## a-ZrO₂–Ti₃Sr interface
r2SCAN results
remark: a learned potential made the glass; this method failed a lab check: effective work function on HfO₂
gate electrode EWF: 3.48 eV

## a-Al₂O₃–Pt₃Si interface
r2SCAN results
remark: a learned potential made the glass; this method failed a lab check: effective work function on HfO₂
gate electrode EWF: 5.05 eV

## a-HfSiO₄–Ir₃Hf interface
r2SCAN results
remark: a learned potential made the glass; this method failed a lab check: effective work function on HfO₂
gate electrode EWF: 4.41 eV

## a-Al₂O₃–Ir₃Mg interface
r2SCAN results
remark: a learned potential made the glass; this method failed a lab check: effective work function on HfO₂
gate electrode EWF: 3.88 eV